Calculated properties

Formula & Symmetry & System & Method & Remark & Result \\
\hline
BiSb$_3$Se$_2$Te$_4$ & No. 8 & - & revPBE+D3(BJ) & doubtful: it includes the strain energy of another functional's geometry & E$_f$ -0.21 eV/atom \\
antifluorite potassium selenide(111) & - & 8.6 Å thick film & GGA-PBE & - & electron affinity 1.25 eV \\
CoNiPt(11$\bar{2}$0) & No. 156 & 5.3 Å thick film & GGA-PBE & - & mean NN distance 2.416 angstrom; film thickness measured between the outermost atomic centers 4.075 angstrom; shortest interatomic distance 2.338 angstrom \\
MgPbSeTe & R3m & neutral Se-on-Pb antisite, 28-atom cell & GGA-PBE & - & calculated largest eigenvalue gap in the neighborhood of the Fermi level 0.582 eV; calculated occupied-unoccupied gap 0.582 eV \\